DFT results

[DFT (LDA)] Al2PAs [P-4m2, #115], Ti incorporated on the Al sublattice (TiAl) (next to 4 P), 1 in 16: net spin magnetization integrated over the cell = 1 μB, maximum local spin moment = 0.971 μB
[r²SCAN+D3(BJ)] GaInSe2 [R3m, #160], Sb incorporated on the Se sublattice (SbSe) (next to 3 In), 12.5% Sb (remark: doubtful): net spin magnetization integrated over the cell = 0.354 μB, maximum local spin moment = 0.088 μB
[DFT (LDA)] α-alumina [R-3c, #167], neutral vacant Al site (VAl), 40-atom cell: net spin magnetization integrated over the cell = 3 μB, maximum local spin moment = 0.384 μB
[DFT-PBE] AlIn4As5 [Cm, #8], neutral vacant In site (VIn) (site 1 of 4), 30-atom cell (remark: doubtful: the moment doesn't fit the electron count, so bands are partly filled on this k-mesh): net spin magnetization integrated over the cell = 0.557 μB, maximum local spin moment = 0.081 μB
[DFT-r2SCAN] wurtzite AlN [P63mc], Sn substituting for Al, 1 in 18: net spin magnetization integrated over the cell = 1 μB, maximum local spin moment = 0.177 μB
[optB86b-vdW] RuLaBa2O6 [R-3, #148], Ir incorporated on the Ru sublattice (IrRu), 25% Ir (remark: doubtful: the moment doesn't fit the electron count, so bands are partly filled on this k-mesh): net spin magnetization integrated over the cell = 6.558 μB, maximum local spin moment = 1.846 μB
[DFT-PBE] B2PN [P-4m2, #115], O incorporated on the P sublattice (OP), 1 in 8: net spin magnetization integrated over the cell = 0.999 μB, maximum local spin moment = 0.173 μB
[DFT-PBEsol] SnGa4SiO10 [Amm2, #38], N incorporated on the O sublattice (NO) (site 2 of 6), 10% N: net spin magnetization integrated over the cell = 1 μB, maximum local spin moment = 0.570 μB
[DFT-r2SCAN] PtMnSb [F-43m, #216], neutral Sb-on-Mn antisite (SbMn), 24-atom cell: net spin magnetization integrated over the cell = 29.91 μB, maximum local spin moment = 4.155 μB
[DFT (LDA)] Al5As4Sb [R3m, #160], Ge incorporated on the Al sublattice (GeAl) (site 1 of 5), 1 in 20 (remark: doubtful): net spin magnetization integrated over the cell = 0.483 μB, maximum local spin moment = 0.085 μB
[DFT-PBE] ZnCd3S2Se2 [P1, #1], neutral vacant Cd site (VCd) (next to 2 S and 2 Se), 32-atom cell (remark: doubtful: the moment doesn't fit the electron count, so bands are partly filled on this k-mesh): net spin magnetization integrated over the cell = 0.939 μB, maximum local spin moment = 0.144 μB
[rVV10] Mo3WSeTe7 [P3m1, #156], neutral vacant Mo site (VMo) (site 1 of 3), 36-atom cell (remark: doubtful: the moment doesn't fit the electron count, so bands are partly filled on this k-mesh): net spin magnetization integrated over the cell = 0.532 μB, maximum local spin moment = 0.175 μB